Computed values

Calculations on ZrS (zirconium monosulfide) [P4/nmm] (+2% biaxial (001) strain at constant perpendicular cell length) with PBEsol (remark: doubtful) yield an average DOS within approximately ±0.2 eV of the Fermi level of 0.665 states/eV per atom and an average vF of 5.280 10⁵ m/s.